First-principles data

## monoclinic HfZr3C2Si2 (Pm)
MACE-MPA-0 (machine-learned potential) results
bulk modulus B: 152 GPa